bare Ru(0001) versus methylated amorphous SiO₂ (SiOCH model) with 2.8 Si-CH₃ per nm² and 1.4 OH per nm², initial uptake of (benzene)(1,3-cyclohexadiene)ruthenium after the inhibitor acetic acid (100 Pa; a layer with a one-molecule gap in each cell wherever it stays, which leaves SiOCH with none), partial pressure of the precursor: 10 Pa
functional: transition-state theory on r2SCAN+rVV10 (no better than guessing on published processes)
remark: this method missed its lab check on sticking probabilities; first steps on ideal surfaces, not a film's selectivity; one patch of a glass that a learned potential made; the limits are for a further step that takes 1 s or no time; the slab may have a lower form; this approach missed its lab check on selectivity; uptake on Ru(0001) is rough; uptake on SiOCH may be too low
lower limit of log10 of the uptake rate on Ru(0001) over that on SiOCH (150 °C): -14.3
lower limit of log10 of the uptake rate on Ru(0001) over that on SiOCH (250 °C): -11.3
lower limit of log10 of the uptake rate on Ru(0001) over that on SiOCH (350 °C): -9.3
upper limit of log10 of the uptake rate on Ru(0001) over that on SiOCH (150 °C): -11.8
upper limit of log10 of the uptake rate on Ru(0001) over that on SiOCH (250 °C): -6.8
upper limit of log10 of the uptake rate on Ru(0001) over that on SiOCH (350 °C): -3.4